First-principles data

crystal; system; method; remark; transition-state energy (relative to the separated reactants) [eV]; activation barrier (from the adsorbed state) [eV]
clean W(110); "reaction SiH3(NiPr2) → SiH2(NiPr2)* + H* (SiH3(NiPr2) = (diisopropylamino)silane) at a full inhibitor layer of butanethiol (bound by BuSH → C4H9S* + ½ H2; 6.1 per nm²), 1.48 nm² supercell"; r2SCAN+rVV10; "not checked against measurements; from a constrained structure, not a true saddle"; 5.30; 5.67